Simulation summary

* MoRhSi (Pnma), (2 1 0) facet: r²SCAN surface energy 2.30 J/m2